Formula & Case & Functional & Remark & Magnetic moment of the Mn solute [μB] \\
\hline
Mn at the Σ13 (431)[-111] symmetric tilt grain boundary in bcc Mo & substituting for Mo, 3.95 solute atoms per nm² & r2SCAN meta-GGA & the functionals differ on the solute's moment & 2.22 \\